NH2NH* → NH2* + NH* on Ru(10-15) / rev-vdW-DF2 (remark: this method missed its lab check) / activation barrier relative to the adsorbed reactant 0.61 eV
F-terminated m-ZrO2(-111) (18.0 F nm⁻²), ligand transfer F* + Hacac → acac* + HF, which hands acac to a top Zr atom (originally bonded to 5 F and 3 O), 1.33 nm² cell / rev-vdW-DF2//r2SCAN+rVV10 (remark: not checked against measurements; other bonds change too; the starting site has a lower form; the surface is metastable, as it has a lower form) / reaction energy at infinite separation of both reactants and products -0.04 eV / energy change from the separated reactants to the products as adsorbed, desorption not included -0.66 eV / desorption energy (E_des) of the gas-phase product 0.62 eV
anatase polymorph of TiO2 with 1 Er and 1 Ta incorporated substitutionally at Ti sites for every 8 formula units, lowest arrangement found, stress-free, space group P1, the ideal anatase cell's axes a ≤ b / PBEsol on r2SCAN+rVV10 geometries (remark: not checked against measurements) / average titanium Born charge along a 6.30 e / bb component of the Born effective charge tensor averaged over Ti sites 6.23 e / site-averaged BEC of Ti along c 5.27 e / average erbium Born charge along a 3.89 e / bb component of the Born effective charge tensor averaged over Er sites 4.13 e / site-averaged BEC of Er along c 4.24 e
tetragonal (P42/nmc) Hf0.5Zr0.5O2 with Gd on 12.5% of the cation sites, Ge on 6.25% of the cation sites and compensating vacancies on 3.12% of the O sites, stress-free, one quasi-random Hf13Zr13Gd4Ge2O62 cell / r2SCAN+rVV10 (remark: this method missed its lab check; the tetragonal cell is distorted, and is tetragonal only on average) / average low-frequency dielectric constant at constant strain 35.2 / lowest principal static κ at fixed strain 31.6 / second-largest principal static permittivity at constant strain 33.5 / ε_max^S (static, largest principal value) 40.5
gas-phase ion-pair formation e⁻ + SbCl2(SMe) → SbCl2⁺ + SMe⁻ + e⁻ / ωB97M-V//ωB97X-D3(BJ) (remark: not checked against measurements) / thermodynamic energy threshold E_thr at 0 K 9.03 eV
a-Si2N2O (NH2: 1.7 nm⁻², OH: 3.4 nm⁻², NH: 3.4 nm⁻²), reaction O-H* + SiCl4 → O-SiCl3* + HCl, 1.18 nm² cell / HSE06-D3(BJ)//r2SCAN+rVV10 (remark: r2SCAN+rVV10 missed its lab check on barriers; its edge-sharing tetrahedra may be unusually reactive; one patch of a glass that a learned potential made; the slab has a lower form) / energy barrier with respect to the adsorbed state 0.50 eV / transition-state level, with the zero of energy at the separated reactants -0.06 eV
+2 charge state of a peroxide created by self-trapping of holes in a-In-Zn-O (In-to-Zn ratio of 2 to 1), on atoms within a few Å of an O site at the top of the valence band, originally bonded to Zn at 1.89 Å, Zn at 1.90 Å, Zn at 1.94 Å, Zn at 2.02 Å / hybrid DFT (HSE06) (remark: a learned potential made the glass; not checked against measurements, and a related check on crystals missed; a single hole may be bound too weakly; one site in one model; includes a lasting rearrangement of the glass; a lower form of another sort isn't counted) / effective correlation energy U -1.16 eV
TaN(001)/a-Al2O3/TaN(001) stack with 4.8 extra O atoms per nm², Al atom (bonded to 4 O at 1.85 to 1.99 Å; 1.6 Å from the defect's centre; 3.1 Å into the amorphous Al2O3 from the electrode's outer plane) at an O vacancy (2.0 Å into the amorphous Al2O3 from the electrode's outer plane) in a stack / r2SCAN ΔSCF (remark: atoms' shifts narrowly missed their lab check; one small model of the interface; the stack has a lower, rebuilt form; a lower structure may be missing; the shift's zero is unsure by a few tenths of an eV; the frozen core made Al's shifts 12% off in test molecules) / ΔE_B(Al 2p) relative to the mean E_B 3 to 5.5 Å from the metal in amorphous Al2O3 without the defect -1.44 eV